Crystal, Symmetry, Functional, Shortest Ru–neighbor distance in the first coordination shell [Å], Maximum distance from Ru to its first-shell neighbors [Å]
RuCoSn2, P21, DFT-PBE, 2.650, 3.211
Ta5NbRu6, C2/m, DFT-r2SCAN, 2.656, 3.221